| Crystal | System | Functional | Remark | Result |
|---|---|---|---|---|
| hydrogenated a-SiCN containing 39 atom % H (Si$_{36}$N$_{22}$C$_{28}$H$_{54}$ supercell) | reaction Si-N + H2S → Si-SH + H-N of one molecule with one Si-N bond, at one 1.77 Å bond picked for a low transition state, with the attacked Si bonded to 2 N and 2 C, and the leaving N to 1 H and 2 Si at angles of 116° and 118° to the bond, with the molecule beside it, before it reacts | r2SCAN+rVV10 | the glass is a bond-switching model | Bader charge on Si at the site of attack 2.87 e; Bader charge on the leaving N atom -1.92 e; AIM charge on the sulfur atom from the reactant molecule -0.01 e; QTAIM charge of the transferred H atom 0.04 e |
| hydrogenated amorphous silicon carbide (SiC:H) with 42% H (modelled as Si40C44H60) | reaction Si-CH3 + HF → Si-F + CH4 of one molecule with one Si-CH3 bond, at one 1.85 Å bond picked for a low transition state, with the attacked Si bonded to 4 C, and the leaving C to 3 H and 1 Si at angles of 105°, 111° and 116° to the bond, at the transition state | r2SCAN+rVV10 | the glass is a bond-switching model | Bader charge on Si at the site of attack 2.77 e; Bader charge on the leaving C atom -0.60 e; AIM charge on the fluorine atom from the reactant molecule -0.79 e; QTAIM charge of the transferred H atom 0.40 e |
| a-SiOCN (11 at.% H, Si$_{40}$O$_{40}$N$_{18}$C$_{10}$H$_{14}$ supercell) | reaction Si-N + HF → Si-F + H-N of one molecule with one Si-N bond, at one 1.73 Å bond picked for a low transition state, with the attacked Si bonded to 2 O, 1 N and 1 C, and the leaving N to 3 Si at angles of 107° and 135° to the bond, at the transition state | r2SCAN+rVV10 | the glass is a bond-switching model; the highest of 2 saddles; the attacked bond doesn't fully break | Bader charge on Si at the site of attack 3.09 e; Bader charge on the leaving N atom -2.04 e; AIM charge on the fluorine atom from the reactant molecule -0.86 e; QTAIM charge of the transferred H atom 0.49 e |
| amorphous SiO$_2$ network | reaction Si-O + H2S → Si-SH + H-O of one molecule with one Si-O bond, pre-reaction complex at one 1.63 Å bond chosen for a low-energy transition state, attacked Si bonded to 4 O, leaving O bonded to 2 Si, Si–O–Si angle 117° | r2SCAN+rVV10 | a learned potential made the glass | Bader charge on Si at the site of attack 3.25 e; Bader charge on the leaving O atom -1.62 e; AIM charge on the sulfur atom from the reactant molecule 0.09 e; QTAIM charge of the transferred H atom -0.03 e |
| Si$_{44}$N$_{62}$H$_{26}$ model of a-SiN:H with 20% hydrogen content | reaction Si-H + H2S → Si-SH + H2 of one molecule with one Si-H bond, at one 1.48 Å bond picked as typical, with the attacked Si bonded to 2 H and 2 N, and the leaving H to 1 Si, before the molecule comes | r2SCAN+rVV10 | the glass is a bond-switching model | Bader charge on Si at the site of attack 2.86 e; Bader charge on the leaving H atom -0.66 e |
| amorphous organosilica (SiCOH) with a quarter of its siloxane linkages replaced by Si-CH$_2$-Si (represented by Si$_{32}$C$_{16}$O$_{48}$H$_{32}$) | reaction Si-O + HCl → Si-Cl + H-O of one molecule with one Si-O bond, precursor complex at one typical site, r(Si–O) = 1.62 Å, first shell of attacked Si: 3 O + 1 C, of leaving O: 2 Si, θ(Si–O–Si) = 142° | r2SCAN+rVV10 | the glass is a bond-switching model | Bader charge on Si at the site of attack 3.17 e; Bader charge on the leaving O atom -1.64 e; AIM charge on the chlorine atom from the reactant molecule -0.46 e; QTAIM charge of the transferred H atom 0.42 e |
| Si$_{27}$C$_{18}$O$_{45}$H$_{54}$ supercell representing low-k OSG (SiCOH) with 2 terminal methyls per 3 Si | reaction Si-O + H2S → Si-SH + H-O of one molecule with one Si-O bond, saddle-point geometry for one typical bond, originally r(Si–O) = 1.62 Å, θ(Si–O–Si) = 139°, CN(attacked Si) = 4 O, CN(leaving O) = 2 Si | r2SCAN+rVV10 | the glass is a bond-switching model | Bader charge on Si at the site of attack 3.18 e; Bader charge on the leaving O atom -1.54 e; AIM charge on the sulfur atom from the reactant molecule -0.53 e; QTAIM charge of the transferred H atom 0.57 e |
| organosilicate glass (SiCOH) with one methyl group to three Si (modelled as Si30C10O55H30) | reaction Si-O + H2O → Si-OH + H-O of one molecule with one Si-O bond, at one 1.6 Å bond picked as typical, with the attacked Si bonded to 4 O, and the leaving O to 2 Si at an angle of 145° to the bond, before the molecule comes | r2SCAN+rVV10 | the glass is a bond-switching model | Bader charge on Si at the site of attack 3.27 e; Bader charge on the leaving O atom -1.63 e |
| amorphous La$_2$Si$_2$O$_7$ network | reaction Si-O + H2O → Si-OH + H-O of one molecule with one Si-O bond, at one 1.59 Å bond picked as typical, with the attacked Si bonded to 4 O, and the leaving O to 1 Si and 2 La at angles of 95° and 119° to the bond, at the transition state | r2SCAN+rVV10 | a learned potential made the glass; other bonds change too; the attacked bond doesn't fully break | Bader charge on Si at the site of attack 3.23 e; Bader charge on the leaving O atom -1.48 e; AIM charge on the oxygen atom from the reactant molecule -1.40 e; QTAIM charge of the transferred H atom 0.63 e |
| amorphous SiO_x (x = 1.75) in a supercell of composition Si$_{40}$O$_{70}$ | reaction Si-Si + HF → Si-F + H-Si of one molecule with one Si-Si bond, at one 2.32 Å bond picked as typical, with the attacked Si bonded to 3 O and 1 Si, and the leaving Si to 2 O and 2 Si at angles of 106°, 106° and 117° to the bond, with the molecule beside it, before it reacts | r2SCAN+rVV10 | the glass is a bond-switching model | Bader charge on Si at the site of attack 2.38 e; Bader charge on the leaving Si atom 1.87 e; AIM charge on the fluorine atom from the reactant molecule -0.81 e; QTAIM charge of the transferred H atom 0.76 e |
| fluorosilicate glass (SiOF) with 7% F (modelled as Si36F8O68) | reaction Si-F + HCl → Si-Cl + HF of one molecule with one Si-F bond, at one 1.58 Å bond picked as typical, with the attacked Si bonded to F at 1.58, O at 1.60, O at 1.60 and O at 1.63 Å, and the leaving F to 1 Si, before the molecule comes | r2SCAN+rVV10 | the glass is a bond-switching model | Bader charge on Si at the site of attack 3.27 e; Bader charge on the leaving F atom -0.84 e |
| amorphous silicon oxycarbide with 9% C and no H (modelled as Si42C10O64) | reaction Si-C + HF → Si-F + H-C of one molecule with one Si-C bond, at one 1.89 Å bond picked as typical, with the attacked Si bonded to 2 O and 2 C, and the leaving C to 4 Si at angles of 82°, 112° and 120° to the bond, at the transition state | r2SCAN+rVV10 | the glass is a bond-switching model | Bader charge on Si at the site of attack 3.07 e; Bader charge on the leaving C atom -2.55 e; AIM charge on the fluorine atom from the reactant molecule -0.77 e; QTAIM charge of the transferred H atom 0.48 e |